DFT results

Q: What does PBE+D3(BJ) give for 1T-PtSe2 (-3% uniaxial strain along [1-100])?
A: The a-axis lattice constant is 3.698 Å, the lattice constant c is 4.883 Å, the volumetric mass density is 9.945 g/cm³, the mean NN distance is 2.506 Å, the minimum first-shell distance around Pt is 2.506 Å and the maximum distance from Pt to its first-shell neighbors is 2.526 Å.
As measured, unstrained PtSe2 (Cd(OH)2 type, P-3m1) has a = 3.728, c = 5.081 Å (293 K, X-ray powder diffraction). As measured, unstrained PtSe2 (P-3m1) has a density of 9.53 g/cm³.

Task: estimate the GGA-PBEsol result for orthorhombic DyHf2Zr (space group Pmm2).
Answer: maximum distance from Dy to its first-shell neighbors 3.257 Å

Q: What does HSE give for monoclinic MnSbS2Br (space group C2/m) (spins alternating (001) planes)?
A: The calculated minimum direct band gap is 2.191 eV and the maximum spin magnetic moment on a single atom is 4.470 μB.

Q: What does MACE-MPA-0 (machine-learned potential) give for trigonal K2PtC2 (space group P-3m1)?
A: The volume is 24.4 Å³/atom.

Q: What does r2SCAN+rVV10 give for tetragonal BiOCl (space group P4/nmm)?
A: The hole effective mass (harmonic mean over directions) is 1.046 m₀.

Task: estimate the SevenNet-l3i5 (machine-learned potential) result for HfTi3TaN5 (space group R3m).
Answer: volume 10.3 Å³/atom

Q: What does PET-OMat-S (machine-learned potential) give for cubic Mn4GeS8 (space group F-43m)?
A: The elastic modulus C44 is 40.42 GPa, the Poisson's ratio (Hill) is 0.344, the polycrystalline longitudinal sound velocity is 6.049 km s⁻¹, the transverse sound velocity v_t of the polycrystalline aggregate is 2.952 km s⁻¹ and the θ_D from elastic constants is 388.7 K.

Q: What does LDA give for trigonal AlBNP (space group P3m1) (+2% biaxial strain in the (0001) plane) (remark: without LO-TO splitting)?
A: The highest optical phonon frequency at Γ is 855 cm-1.